Simulation summary

Ba2FeNbO6 (space group #123), initial space group P4/mmm by MACE-MPA-0 (machine-learned potential) → elastic constant C44 82.06 GPa, Poisson's ratio ν_H in the Hill approximation 0.264, longitudinal sound velocity v_l (polycrystalline) 6.258 km s⁻¹, v_t (polycrystal) 3.546 km s⁻¹, Θ_D (elastic) 487.2 K
Al2MnTa (space group #123), cell parameters taken from VMnAl2 by PET-OMat-S (machine-learned potential) → elastic constant C44 138.5 GPa, Poisson's ratio ν_H in the Hill approximation 0.314, longitudinal sound velocity v_l (polycrystalline) 5.595 km s⁻¹, v_t (polycrystal) 2.913 km s⁻¹, Θ_D (elastic) 404.5 K
NbTa3Co7Cu (space group P3m1) by PET-OMat-S (machine-learned potential) → elastic constant C44 62.21 GPa, Poisson's ratio ν_H in the Hill approximation 0.315, longitudinal sound velocity v_l (polycrystalline) 5.165 km s⁻¹, v_t (polycrystal) 2.684 km s⁻¹, Θ_D (elastic) 382.4 K
HgS (space group R3m), on the lattice of CdS by PET-OMat-S (machine-learned potential) → elastic constant C44 14.78 GPa, Poisson's ratio ν_H in the Hill approximation 0.367, longitudinal sound velocity v_l (polycrystalline) 3.292 km s⁻¹, v_t (polycrystal) 1.509 km s⁻¹, Θ_D (elastic) 170.5 K [experiment: unstrained HgS (cinnabar, P3121): longitudinal speed of sound 2.4 km/s, transverse speed of sound 1.27 km/s; unstrained HgS (phase not stated): Debye temperature 152 K (calorimetric, extrapolated to 0 K)]